trigonal Ti2TaW3 (No. 156), +0.8% biaxial strain parallel to (0001) by DFT (PBEsol) -> volume 16.1 A^3/atom
monoclinic TlV3O2F6 (No. 14) by r2SCAN meta-GGA -> highest spin magnetic moment among all atomic sites 1.950 μB
monoclinic Al8P3As5 (No. 8), ordered Cm structure with 46% unlike-atom pairs by WC -> computed Eg^dir 1.413 eV
tetragonal MgLaLuO4 (No. 107) by DFT (PBEsol) -> electron band mass 0.54 mₑ